Computed values

We ran r2SCAN+U on SrMn₆O₁₂ [C2/m, #12] and found that its magnetic moment per atom is 0.00 μB per atom.
When Ba₈Y₄Cu₁₂O₂₇ [C2/m, #12] is calculated with DFT (r2SCAN), the magnetic moment per atom is 0.00 μB per atom.
When orthorhombic Cr2Mo3O12 [Pbcn] is calculated with r2SCAN+U, the magnetic moment per atom is 0.00 μB per atom.
We ran DFT (r2SCAN) on NiRu [Pmmn] and found that its magnetic moment per atom is 0.00 μB per atom.
We ran DFT (r2SCAN) on V4Ru5Cu [P4/mmm] and found that its magnetic moment per atom is 0.11 μB per atom.
We ran DFT (r2SCAN) on Pd₃Ag₂ [R3̄m, #166] and found that its magnetic moment per atom is 0.14 μB per atom.
When TlMnZrF7 [Cmcm] is calculated with r2SCAN+U, the magnetic moment per atom is 0.00 μB per atom.
We ran DFT (r2SCAN) on V₄CrIr₅ [P4/mmm, #123] and found that its magnetic moment per atom is 0.00 μB per atom.